First-principles data

1. tetragonal Rb2MgH4 [I4/mmm]: HSE V/N 17 A^3/atom
2. tetragonal Y4Pt4GaSn [P4/mnc]: GGA-PBEsol V/N 21 A^3/atom
3. Na2TlAsO4 [I-42m]: LAK V/N 16 A^3/atom
4. trigonal SrCd2As2 [P-3m1]: GGA-PBEsol V/N 25 A^3/atom
5. D022 zirconium trialuminide: r²SCAN V/N 17 A^3/atom
6. cubic BaSrScTiO6 [F-43m]: SevenNet-0 (machine-learned potential) V/N 14 A^3/atom
7. Nb4ZnAlC2 [P-6m2]: GGA-PBEsol V/N 14 A^3/atom
8. trigonal Pb5CdSe3Te3 [P3m1], -4.5% equibiaxial strain in (11-20): HSE V/N 29 A^3/atom